First-principles data

1. orthorhombic TaVGe (Pnma, #62): DFT-r2SCAN real part of the dielectric function at 633 nm 1.8, ε_2 at 633 nm 20